Simulation summary

With r2SCAN+SOC, we obtain for Cu4Au3Rh (C2/m, no. 12) a calculated band gap of 0.0 eV.

With MACE-MPA-0 (machine-learned potential), we obtain for Zr2Hf2SO5 (P1, no. 1) a volume of 14 Å³ per atom.

With PET-OMat-S (machine-learned potential), we obtain for a neutral V_Rb center in Cu2RbCs3P2 (Pm, no. 6) (32-atom cell, from the pure elements) a formation enthalpy of 0.2 eV.

With OFR2, we obtain for Sc8P3S4 (C2/m, no. 12) a density of states within about 0.4 eV of the Fermi energy of 0.418 states/eV per atom.